DFT results

According to LDA (VWN), a nanosheet of tungsten disulfide has a theoretical smallest valence-to-conduction band gap at the same k-point of 1.905 eV.

According to HSE06@PBE, a sheet of InGaS2 (two layers, parallel, S over a hollow) has a theoretical smallest valence-to-conduction band gap at the same k-point of 2.317 eV.

At the PBEsol+D3(BJ) level, a nanosheet of thallium(I) oxide (parallel-stacked bilayer, Tl on top of O) shows a theoretical smallest valence-to-conduction band gap at the same k-point of 0.834 eV.

According to PBE+D3(BJ), a nanosheet of bismuth telluride (2L, θ = 180°, Te atop Te) has a theoretical smallest valence-to-conduction band gap at the same k-point of 0.965 eV.